Crystal; Symmetry; System; Method; Remark; Result
SbSeO; No. 5; freestanding sheet, 1 monolayer; r²SCAN+D3(BJ); -; electron affinity 3.48 eV
MgSnCoF6; P312; -; DFT-PBEsol; -; elastic Debye temperature 339.4 K
NbPo2H; No. 160; freestanding sheet, 1 monolayer; r²SCAN+rVV10+SOC; doubtful: it includes the strain energy of another functional's geometry; formation energy -0.18 eV/atom
Re2S3Te; No. 2; I_S center (site 2 of 3), 1 of 18 replaced; DD-RSH-CAM; doubtful; calculated widest gap near the Fermi level 0.761 eV
Mg2Sc6C; No. 225; neutral V_Mg center, 36 atoms per supercell; DFT-PBEsol; doubtful: the average over energy may be far from the value at the Fermi level itself, and can even change the other way; density of states within about 0.4 eV of the Fermi level 1.185 states/eV per atom
EuPtGe3 (100); No. 107; 8.9-Å-thick slab; DFT-PBEsol; -; "spin polarisation near the Fermi level 73.45 %; largest spin moment on one atom 6.776 μB"
PtB; No. 166; Ni_Pt center, 1 of 14 replaced; DFT-PBEsol; doubtful; density of states within about 0.4 eV of the Fermi level 0.226 states/eV per atom
Hg3Zn3Se2Te4; Cm; -; DFT-HSE06; -; "calculated widest gap near the Fermi level 0.649 eV; calculated gap between filled and empty levels 0.649 eV"
CsO2Cl (100); No. 63; 9.7-Å-thick slab; DFT-HSE06; -; calculated band gap 4.24 eV
MnCoPtAl; No. 216; -; DFT-PBEsol; without LO-TO splitting; highest zone-center phonon frequency 310 cm-1
Ag7Cu2In3; No. 6; Sn_In center (12-fold site), 1 of 9 replaced; DFT (LDA); -; density of states within about 0.4 eV of the Fermi level 0.297 states/eV per atom
ScZrBi; -; (001) film, about 8 Å thick (on the ordered crystal's own axes); HSE12s; -; calculated band gap 0.00 eV
Cd2HgSSe2; Cmc21; (100) surface, 12.8 Å film; HISS+SOC; -; electron affinity 4.30 eV
Ca2MgCu3Sn4; No. 21; Ni_Cu center (8-fold site), 1 of 9 replaced; DFT-r2SCAN; doubtful: it includes the strain energy of another functional's geometry; substitution energy 0.04 eV
AuAsO4 (100); No. 82; 12.1-Å-thick slab; DFT-HSE06; -; calculated band gap 3.42 eV
Fr2AsOF5 (100); No. 107; 12.7-Å-thick slab; DFT-PBEsol; doubtful: the cell isn't fully relaxed; surface energy 0.13 J/m2
GeSb2Te4; No. 160; -; PBE0; doubtful; "calculated widest gap near the Fermi level 1.178 eV; calculated gap between filled and empty levels 1.178 eV"
pyrite-type PdN2; -; As_N center, 1 of 32 replaced; MS-PBEl; doubtful: it includes the strain energy of another functional's geometry; substitution energy 0.20 eV
ScNi2Cu4; I4/mmm; (101) surface, 7.4 Å film; DFT-r2SCAN; -; "mean distance to the nearest neighbour 2.397 Å; distance between the film's outermost nuclei 5.974 Å; shortest distance between two atoms 2.318 Å"
CrIn2Se4; No. 74; -; BEEF-vdW; -; net magnetic moment 0.48 μB/atom
AgCu4Al3; P3m1; -; vdW-DF2; -; density of states within about 0.2 eV of the Fermi level 0.280 states/eV per atom
Ba6Pt2Au (10-10); No. 162; 20.5-Å-thick slab; DFT-PBEsol; -; surface energy 0.57 J/m2
In2SiS3; No. 2; -; PET-MAD-S 1.6 (machine-learned potential); doubtful: it includes the strain energy of another functional's geometry; formation energy -0.60 eV/atom
Zr3GeO8; No. 121; neutral Li_i center, supercell size: 24 atoms, reference: pure elements; DFT (LDA); doubtful: it includes the strain energy of another functional's geometry; formation energy 1.06 eV